| Crystal | Theory | Remark | Transition-state energy relative to the adsorbed reactant [eV] |
|---|---|---|---|
| Ru(CH2CHCHCH2)(CO)3* → Ru(CO)3* + CH2CHCHCH2* on Ru(0001) | optB88-vdW//rev-vdW-DF2 | the same calculation in rev-vdW-DF2 missed its lab check; a ligand is bound by another atom than usual | 0.28 |